LDA predicts that a neutral vacancy on the gallium sublattice (site 2 of 5) in Ga$_5$AlAs$_6$ (P3m1) (36-atom cell, μ$_i$ = μ$_i$(pure element)) (remark: doubtful: it includes the strain energy of another functional's geometry) has a formation energy E$_f$ of 3.6 eV. r²SCAN+D3(BJ)-ATM predicts that a neutral germanium interstitial in orthorhombic magnesium germanium nitride (Pna2$_1$) (32-atom cell, μ$_i$ = μ$_i$(pure element)) (remark: doubtful: it includes the strain energy of another functional's geometry) has a formation energy E$_f$ of 7.3 eV. optB88-vdW gives a neutral In interstitial in AgInS2 (Fdd2) (under -1% of biaxial strain in the (110) plane, 32-atom cell, from the pure elements) (remark: doubtful: it includes the strain energy of another functional's geometry) a formation energy E$_f$ of 2.4 eV. PBEsol gives a neutral vacancy on the arsenic sublattice (site 3 of 5) in ordered In$_{0.5}$Ga$_{0.5}$As$_{0.875}$Sb$_{0.125}$ (Amm2) (32-atom cell, μ$_i$ = μ$_i$(pure element)) a formation energy E$_f$ of 2.6 eV.